First-principles data

formula; symmetry; system; functional; polycrystalline shear wave velocity [km s⁻¹]; Debye temperature from elastic wave velocities [K]
ScInN2; P3m1, #156; ε_biax = +2.4% in the (0001) plane; PBEsol; 2.603; 354.7